First-principles data

Formula  Case  Method  Remark  Result
F-terminated m-ZrO2(-111) (18.0 F nm⁻²)  ligand transfer F* + NbCl5 → Cl* + NbFCl4, which hands Cl to a top Zr atom (originally bonded to 5 F and 3 O), 1.33 nm² supercell  RPBE//r2SCAN+rVV10  r2SCAN+rVV10 missed its lab check on barriers; a higher saddle may lie on the way; the starting site has a lower form; the surface is metastable, as it has a lower form  reaction barrier with respect to the adsorbed reactant 0.80 eV; apparent activation barrier relative to the separated reactants 1.27 eV; activation energy of the reverse reaction, measured from the adsorbed products 0.04 eV
hydroxylated (111) surface of bixbyite-type In2O3, bearing 3.4 bridging OH groups per square nanometre  reaction O-H* + Sn(OMe)4 → O-Sn(OMe)3* + MeOH (first ligand exchange), 1.78 nm² supercell  RPBE//r2SCAN+rVV10  r2SCAN+rVV10 missed its lab check on barriers; a lower path may exist; the saddle may be that of another motion  activation energy with respect to the adsorbed reactant 0.91 eV; relative energy of the transition state (zero = separated reactants) 0.42 eV; reverse reaction barrier relative to the adsorbed product state 0.30 eV; Ea,overall incl. desorption (largest energy increase from any state to a later one) 0.91 eV
(111) surface of germanium with one Br atop every top-layer Ge atom  etch step (*Ge)3GeBr + H2O(g) → (*Ge)2GeBr(OH) + *GeH (H2O breaking the Ge-Ge back bond), 1.25 nm² supercell  RPBE//r2SCAN+rVV10  r2SCAN+rVV10 missed its lab check on barriers  reaction barrier with respect to the adsorbed reactant 3.09 eV; apparent activation barrier relative to the separated reactants 3.12 eV; reverse activation barrier, Ea,rev 1.13 eV; overall barrier height, max(Ej − Ei) for state j after state i 3.12 eV
Si0.5Ge0.5(100)-(2×1), with one Cl on each dimer atom  etch step Cl(g) → Cl (on its neighbour Si), with none of the surface's bonds parted (the first reaction of Cl• near the Ge-Si back bond of (*Si)2(*SiCl)GeCl), near the site: one Si atom starts bonded to Si at 2.35, Ge at 2.38, Ge at 2.40, Ge at 2.40 Å, 1.22 nm² cell  HSE06-D3(BJ)//r2SCAN+rVV10  this method missed its lab check on barriers; another bond may react more easily; its electronic state is in doubt; one random arrangement of the alloy; semilocal DFT tends to lower or remove radicals' barriers; the etchant has already bound at the start; the saddle may be that of another motion  activation barrier relative to the initial state 0.00 eV
OH-terminated α-cristobalite SiO2(101) (4.9 single silanols/nm²)  etch step (*O)3Si(OH) + HF(g) + NH3(g) → (*O)3SiF + H2O(g) + NH3(g) (HF replacing OH, with NH3 as the proton's relay), 1.63 nm² supercell  rev-vdW-DF2//r2SCAN+rVV10  r2SCAN+rVV10 missed its lab check on barriers; a higher saddle may lie on the way; other bonds change too; the saddle covers only a later part of the step  reaction barrier with respect to the adsorbed reactant 1.24 eV; Ea,overall (largest rise from any state to a later one, incl. desorption) 1.50 eV
β-Si3N4(0001) terminated with 6.0 NH2 and 6.0 NH groups per nm²  reaction N-SiH(NMe2)2* + NH2 → N-SiH(NH2)(NMe2)* + NMe2 (ligand's substitution by a radical; following N-H* + SiH(NMe2)3 → N-SiH(NMe2)2* + HNMe2; the grafted Si is bonded to one NH of the surface), 1.50 nm² supercell  HSE06-D3(BJ)//r2SCAN+rVV10  not checked against measurements; a barrierless path may exist; an electron probably moves on adsorption; the surface has already gained unpaired spins  activation energy with respect to the adsorbed reactant 0.45 eV
silicon (100)-(2×1) whose dimers each hold one OH and one hydrogen, with all OH on the same side of the row  etch step (*Si)2(*SiH)Si(OH) + HF(g) + HF(g) → (*Si)2SiF(OH) + *SiH2 + HF(g) (HF breaking the Si-Si dimer bond, with a second HF as the proton's relay), 1.18 nm² supercell  HSE06-D3(BJ)//r2SCAN+rVV10  r2SCAN+rVV10 missed its lab check on barriers; a higher saddle may lie on the way; the surface is metastable, as it has a lower form  reaction barrier with respect to the adsorbed reactant 2.12 eV; apparent activation barrier relative to the separated reactants 0.75 eV; activation energy of the reverse reaction, measured from the adsorbed products 2.48 eV
Ga-adatom-stabilized clean GaN(0001)-(2×2) surface  reaction SiH2Cl2(g) → SiH2Cl* + Cl* (dissociative adsorption; SiH2Cl goes to the Ga adatom and Cl to the Ga rest atom) at an adatom and the nearest rest atom (bare Ga and bare Ga), 1.05 nm² supercell  r2SCAN+rVV10  this method missed its lab check on barriers  activation energy with respect to the adsorbed reactant 0.11 eV; relative energy of the transition state (zero = separated reactants) -0.55 eV; overall kinetic barrier (largest cumulative energy climb between any state and a later one) 0.11 eV
hydroxylated hexagonal-phase La2O3 (0001) (OH coverage = 10.0 nm⁻²)  reaction O-H* + O-Zr(NEtMe)3* → (O)2Zr(NEtMe)2* + HNEtMe (later ligand exchange; following O-H* + Zr(NEtMe)4 → O-Zr(NEtMe)3* + HNEtMe; the grafted Zr is bonded to one O and one OH of the surface), 1.20 nm² supercell  RPBE//r2SCAN+rVV10  r2SCAN+rVV10 missed its lab check on barriers  barrier height 0.47 eV; reverse reaction barrier relative to the adsorbed product state 0.85 eV; Ea,overall incl. desorption (largest energy increase from any state to a later one) 0.47 eV
clean anatase-TiO2(101)  reaction MeOH → OMe* + H* (dissociative adsorption), cell area 1.16 nm²  RPBE//r2SCAN+rVV10  r2SCAN+rVV10 missed its lab check on barriers  ΔE‡ relative to the adsorbed reactants 0.65 eV; transition state energy ETS referenced to the non-interacting reactants 0.24 eV; activation energy of the backward reaction 0.46 eV
glassy ZrSiO4  reaction Si-O + NH3 → Si-NH2 + H-O of one molecule with one Si-O bond, one representative site: d(Si–O) = 1.68 Å, attacked Si neighbors 4 O, leaving O neighbors 2 Si + 1 Zr, ∠Si–O–X = 87°, 123° from this bond  r2SCAN on r2SCAN+rVV10 geometries  barely checked against measurements; a learned potential made the glass; other bonds change too; probably about 0.2 eV too low, to judge by coupled cluster on molecules; the search is unsure in glasses with a metal; the highest of 3 saddles; includes the molecule's move from another atom, where it may react more easily; a higher saddle may lie on the way  activation barrier ΔE‡ referenced to the molecule's most stable precursor state at the bond 2.50 eV
unpassivated Ni(111) surface  reaction NH3 → NH2* + H* (dissociative adsorption), 0.83 nm² supercell  RPBE//r2SCAN+rVV10  r2SCAN+rVV10 missed its lab check on barriers  activation energy with respect to the adsorbed reactant 1.47 eV; relative energy of the transition state (zero = separated reactants) 1.02 eV; barrier for the reverse reaction 1.17 eV
GaAs(110) surface without adsorbates  reaction Ga(C2H5)3(g) → Ga(C2H5)2* + C2H5* (dissociative adsorption; Ga(C2H5)2 goes to the As atom and C2H5 to the Ga atom) at two top atoms that face each other across a trough (bare Ga and bare As), 1.35 nm² supercell  RPBE//r2SCAN+rVV10  r2SCAN+rVV10 missed its lab check on barriers  activation energy with respect to the adsorbed reactant 0.06 eV; relative energy of the transition state (zero = separated reactants) 0.41 eV; barrier for the reverse reaction 0.22 eV; overall kinetic barrier (largest cumulative energy climb between any state and a later one) 0.41 eV
otherwise H-covered diamond(110)  reaction BH2* → BH* + H* (decomposition of an adsorbed fragment; the group's H moves to a surface C atom that is bonded to its site) at two bonded surface atoms (C-BH2 and bare C), 1.07 nm² cell  RPBE//r2SCAN+rVV10  r2SCAN+rVV10 missed its lab check on barriers; other bonds change too; the surface rearranged as it relaxed  activation energy Ea 1.19 eV; activation energy of the backward reaction 0.93 eV
glassy La2Si2O7  reaction Si-O + NH3 → Si-NH2 + H-O of one molecule with one Si-O bond, one representative site: d(Si–O) = 1.61 Å, attacked Si neighbors 4 O, leaving O neighbors 1 Si + 2 La, ∠Si–O–X = 95°, 139° from this bond  rev-vdW-DF2 on r2SCAN+rVV10 geometries  barely checked against measurements; a learned potential made the glass; other bonds change too; probably about 0.2 eV too low, to judge by coupled cluster on molecules; the search is unsure in glasses with a metal; includes the molecule's move from another atom, where it may react more easily; the attacked bond doesn't fully break  activation barrier ΔE‡ referenced to the molecule's most stable precursor state at the bond 2.02 eV
clean InP(111)A-(2×2) surface  reaction Sb(CH3)3(g) → Sb(CH3)2* + CH3* (dissociative adsorption; Sb(CH3)2 goes to the P atom and CH3 to the In atom) at two bonded surface atoms (bare In and bare P), 1.80 nm² supercell  rev-vdW-DF2//r2SCAN+rVV10  r2SCAN+rVV10 missed its lab check on barriers; a higher saddle may lie on the way; a spin crossing wasn't calculated; its electronic state is in doubt; the path was followed in a higher electronic state  activation energy with respect to the adsorbed reactant 1.63 eV; relative energy of the transition state (zero = separated reactants) 1.02 eV; reverse barrier height with respect to an intermediate 1.32 eV
InF3 surface with (01-12) orientation  ligand transfer F* + AlCl(CH3)2 → CH3* + AlFCl(CH3), which hands CH3 to a top In atom (originally bonded to 6 F; already with 1 CH3 in place of as many F), 1.17 nm² supercell  HSE06-D3(BJ)//r2SCAN+rVV10  r2SCAN+rVV10 missed its lab check on barriers; a higher saddle may lie on the way; a lower path may exist; the barrier may be largely the molecule's release from another site  reaction barrier with respect to the adsorbed reactant 2.53 eV; apparent activation barrier relative to the separated reactants 0.15 eV
hydrogenated amorphous silicon carbide (SiC:H) with 42% H (modelled as Si40C44H60)  reaction Si-C + HBr → Si-Br + H-C of one molecule with one Si-C bond, at the bond with the lowest transition state found  PBE0-D3(BJ) on r2SCAN+rVV10 geometries  barely checked against measurements; the glass is a bond-switching model; probably about 0.2 eV too low, to judge by coupled cluster on molecules; counts from a state in which the molecule or bond has already parted; the molecule is no longer intact at the start  activation barrier ΔE‡ referenced to the molecule's most stable precursor state at the bond 0.55 eV
TiN(111) with a full monolayer of NH in the next-layer N positions  reaction N-H* + AlMe3 → N-AlMe2* + CH4 (first ligand exchange), 0.93 nm² supercell  r2SCAN+rVV10  this method missed its lab check on barriers  activation energy with respect to the adsorbed reactant 0.67 eV; relative energy of the transition state (zero = separated reactants) -0.33 eV; reverse reaction barrier relative to the adsorbed product state 1.80 eV; Ea,overall incl. desorption (largest energy increase from any state to a later one) 0.67 eV
(110) surface of tantalum carrying 3.3 F per nm² on the terrace  etch step *TaOF + *F → TaOF2(g) (the Ta is an adatom, and takes F from the terrace), 1.23 nm² supercell  RPBE//r2SCAN+rVV10  not checked against measurements; its electronic state is in doubt  activation energy barrier 1.05 eV; activation energy of the reverse reaction, measured from the adsorbed products 0.09 eV
borosilicate glass with an atomic ratio B:Si = 4:15 (modeled as Si30B8O72)  reaction B-O + HCl → B-Cl + H-O of one molecule with one B-O bond, bond with min. ETS among those tested  r2SCAN+rVV10  barely checked against measurements; the glass is a bond-switching model; probably about 0.2 eV too low, to judge by coupled cluster on molecules; the attacked bond doesn't fully break  activation barrier ΔE‡ referenced to the molecule's most stable precursor state at the bond 0.88 eV
glassy Hf2Si2O5N2  reaction Si-N + HCl → Si-Cl + H-N of one molecule with one Si-N bond, one typical 1.72 Å Si–N bond, bonded neighbours: 2 O and 2 N for the target Si, 3 Si for the outgoing N, whose back-bonds lie at 109° and 128° to the bond  PBE0-D3(BJ) on r2SCAN+rVV10 geometries  barely checked against measurements; a learned potential made the glass; other bonds change too; probably about 0.2 eV too low, to judge by coupled cluster on molecules; the search is unsure in glasses with a metal; includes the molecule's move from another atom, where it may react more easily; the attacked bond doesn't fully break  activation barrier ΔE‡ referenced to the molecule's most stable precursor state at the bond 0.22 eV
hydroxylated monoclinic HfO2(-111) surface with terminal and bridging OH densities of 2.3 and 2.3 nm⁻², respectively  reaction O-H* + InMe3 → O-InMe2* + CH4 (first ligand exchange), 1.31 nm² supercell  r2SCAN+rVV10  this method missed its lab check on barriers  activation energy with respect to the adsorbed reactant 0.69 eV; relative energy of the transition state (zero = separated reactants) -0.74 eV; reverse reaction barrier relative to the adsorbed product state 1.39 eV; Ea,overall incl. desorption (largest energy increase from any state to a later one) 0.69 eV
unpassivated Cu(111) surface  reaction H2O → OH* + H* (dissociative adsorption), 0.88 nm² supercell  rev-vdW-DF2//r2SCAN+rVV10  r2SCAN+rVV10 missed its lab check on barriers  activation energy with respect to the adsorbed reactant 1.24 eV; relative energy of the transition state (zero = separated reactants) 0.95 eV; barrier for the reverse reaction 1.10 eV; overall kinetic barrier (largest cumulative energy climb between any state and a later one) 1.24 eV